compound & system & functional & remark & result \\
\hline
conversion of one MoF$_6$(g) with 3 CH$_3$CH(CH$_3$)OH(g) to Mo(s), releasing 3 CH$_3$C(CH$_3$)O(g) and 6 HF(g) & - & r2SCAN+rVV10//rev-vdW-DF2 & this method missed its lab check, putting depositions too far uphill & electronic reaction energy 4.11 eV; reaction free energy with each gas at 1 bar (200 °C) 0.08 eV; reaction free energy with each gas at 1 bar (300 °C) -0.68 eV; reaction free energy with each gas at 1 bar (400 °C) -1.45 eV \\
amorphous organosilicate dielectric (SiCOH) averaging 0.33 methyl groups per silicon atom (simulated as Si$_{30}$C$_{10}$O$_{55}$H$_{30}$) & reaction Si-CH3 + HF → Si-F + CH4 of one molecule with one Si-CH3 bond, one site picked for a low-lying TS, d(Si–C) = 1.83 Å, attacked Si bound to 3 O + 1 C, leaving C to 3 H + 1 Si, ∠Si–C–X = 109°, 111°, 113° & PBE0-D3(BJ) on r2SCAN+rVV10 geometries & barely checked against measurements; the glass is a bond-switching model; probably about 0.2 eV too low, to judge by coupled cluster on molecules & transition-state energy (relative to the free gas and the empty glass) 1.47 eV; activation barrier (from the molecule's lowest state beside the bond) 1.69 eV \\